{"compound": "C₃Ge₇Si₄", "space_group": "R3m, rhombohedral", "method": "PBEsol", "N(E) within ~0.4 eV of EF [states/eV per atom]": 0.121, "Hill shear modulus [GPa]": 63.82, "E_Hill [GPa]": 157.3, "elastic tensor component C11 [GPa]": 173.4, "elastic tensor component C12 [GPa]": 48.44, "elastic tensor component C13 [GPa]": 51.05}
{"compound": "OSc₂", "space_group": "Fddd, orthorhombic", "method": "r²SCAN", "N(E) within ~0.4 eV of EF [states/eV per atom]": 0.610}
{"compound": "MnO₃Sr₂", "space_group": "Immm, orthorhombic", "method": "GAM", "N(E) within ~0.4 eV of EF [states/eV per atom]": 0.127, "degree of spin polarisation around EF [%]": -6.56, "largest on-site spin moment [Bohr magnetons]": 3.798}
{"compound": "AuCu₅", "space_group": "P2/m, monoclinic", "method": "optB86b-vdW", "N(E) within ~0.4 eV of EF [states/eV per atom]": 0.300}